Calculated properties

According to vdW-DF2, neutral Ag on the Sn site (Ag_Sn) (site 1 of 2) in Ru-Ag-Sn compound RuAgSn4 [No. 69] (24-site supercell) has a DOS near E_F (about ±0.4 eV) of 0.472 states/eV per atom. According to DFT-PBEsol, a neutral Ga-on-As antisite (next to 1 Ga and 5 In) in In4Ga3As2Sb5 [P1] (28-atom cell) has a DOS near E_F (about ±0.4 eV) of 0.506 states/eV per atom. According to LDA (VWN), the Mg-La-Pd-Pt compound Mg4La2PdPt [No. 38] has a DOS near E_F (about ±0.4 eV) of 0.600 states/eV per atom. At the DFT-HSE06 level, the Ta-Sc-V compound Ta4ScV7 [No. 35] (pair in the close arrangement) (remark: doubtful: the average over energy may be far from the value at the Fermi level itself, and can even change the other way) shows a DOS near E_F (about ±0.4 eV) of 0.976 states/eV per atom.